Calculated properties

Task: estimate the HSE06 result for CdTe (F4̄3m).
Answer: calculated band gap with spin-orbit coupling 1.30 eV
When it is measured, the band gap is 1.5 eV (zinc blende).

Q: What does HSE06 give for LaInO₃ (Pnma)?
A: The calculated band gap with spin-orbit coupling is 4.36 eV.